Computed values

Formula, System, Theory, Remark, "Intrinsic activation energy of the surface step, from the adsorbed reactant [eV]"
"transfer of one nitrogen atom from N2O* to the surface, leaving NO*, on Rh(111) initially covered with 1.9 EtCp groups/nm²", 1.57 nm² cell, RPBE//rev-vdW-DF2, "the reactant is unbound in this method, so this means little", 0.18
OC(O)CCO* fragmentation step giving CC(O)O* + CO* on an Ir(100) slab, -, rev-vdW-DF2, this method missed its lab check, 0.40
O loss from adsorbed N2O to give N2* and O* on Mo(110) after preadsorption of 2.3 C5H5 per nm², 1.75 nm² cell, RPBE//rev-vdW-DF2, an adsorbed state may be short-lived; it may split as it lands, 0.04